r2SCANh predicts that Lu8Bi7SiO32 in C2 (remark: the magnetic order is undecided) has a net magnetic moment μ of 0.02 μB per atom.
r2SCANh gives Mg6TiO8 in Fm-3m a net magnetic moment μ of 0.00 μB per atom.
r2SCAN+U gives Sr4Mg3CdCo4(PO4)8 in P1 a net magnetic moment μ of 0.00 μB per atom.
r2SCAN+U predicts that ErCrF6 in P312 (remark: 4f moments left out; the magnetic order is undecided) has a net magnetic moment μ of 0.38 μB per atom.
r2SCAN+rVV10 predicts that Sc5Ge3 in P63/mcm has a net magnetic moment μ of 0.00 μB per atom.
r2SCAN+rVV10 predicts that Ag2ZnSnTe3S in Cm has a net magnetic moment μ of 0.00 μB per atom.
hybrid DFT (HSE06) predicts that Ga5As3Te3 in Cm has a net magnetic moment μ of 0.00 μB per atom.
r2SCAN+rVV10 gives AuBi in Pmma a net magnetic moment μ of 0.00 μB per atom.